First-principles data

Calculations on interstitial hydrogen near the interface between SiO$_2$ and Si(111) (9.0 Å into the Si from interface 2, bonded to 2 Si at charge +1, bonded to 1 Si at charge -1) with DFT (r2SCAN) (remark: one site in one model; a metastable level in HSE06; the same calculation in HSE06 missed its lab check) yield a (+1/0) charge transition level above the Si VBM of 0.61 eV and a (0/-1) charge transition level above the Si VBM of 0.57 eV. Calculations on an O vacancy near the interface of Hf0.5Zr0.5O2/SiO2 on Si(001) (1.0 Å into the amorphous SiO2 from interface 4, the lower (001) face of Si against SiO2, at a site bonded to 2 Si) with TASK (remark: one site in one model; a metastable level in HSE06; not converged with the cell's size; the same calculation in HSE06 missed its lab check) yield a (+2/+1) charge transition level above the Si VBM of 0.40 eV.